Within HISS, a V_O–H complex near the SiO2/polar GaN interface (2.5 Å deep in a-SiO2 on Ga-face GaN (0001), interface 1) (remark: one site in one model; a metastable level in HSE06; the passivant doesn't stay bonded at the defect; the same calculation in HSE06 missed its lab check) is found to have a (+2/+1) charge transition level above the VBM of GaN of 0.82 eV, a (+1/0) charge transition level above the VBM of GaN of 3.54 eV and a (0/-1) charge transition level above the VBM of GaN of 2.49 eV. Within HISS, a Ga vacancy with added H near the interface of Al2O3 on GaN(0001) (3.4 Å into the GaN from interface 1, the Ga face, (0001), of GaN against Al2O3) (remark: one site in one model; a metastable level in HSE06; the defect moves or rebonds away from this site; includes a wider rearrangement of the stack; the same calculation in HSE06 missed its lab check) is found to have a (+3/+2) charge transition level above the VBM of GaN of 2.07 eV and a (+2/+1) charge transition level above the VBM of GaN of 2.48 eV. Within DFT-HSE06, N vacancy close to the GaN(0001)/HfO2 interface (1.5 Å deep in GaN from interface 1, the Ga-polar (0001) face of GaN in contact with HfO2, 4-fold Ga coordinated) (remark: one site in one model; a metastable level; this method missed its lab check) is found to have a (0/-1) charge transition level above the VBM of GaN of 2.64 eV, a thermodynamic transition level (0/-1), energy below the conduction band edge of GaN of 0.57 eV, a Fermi level above the amorphous HfO2 VBM at which charge states 0 and -1 have equal formation energy of 3.71 eV and an energy from the 0/-1 transition level up to the amorphous HfO2 CBM of 1.85 eV. Within DFT-r2SCAN, a V_N–H complex near the Si3N4/polar GaN interface (3.9 Å from the Si3N4/Ga-face GaN(0001) interface (interface 1), on the GaN side) (remark: one site in one model; a metastable level in HSE06; the passivant doesn't stay bonded at the defect; the same calculation in HSE06 missed its lab check) is found to have a (+2/+1) charge transition level above the VBM of GaN of 1.71 eV. a Ga vacancy with added H near the interface of pseudomorphic Al0.25Ga0.75N on GaN(0001) (4.2 Å into the Al0.25Ga0.75N from interface 1, the Ga face, (0001), of GaN against Al0.25Ga0.75N) was studied in DFT-r2SCAN (remark: one site in one model; the same calculation in HSE06 missed its lab check), where its (0/-1) charge transition level above the VBM of GaN equals 0.82 eV and its (-1/-2) charge transition level above the VBM of GaN equals 1.21 eV.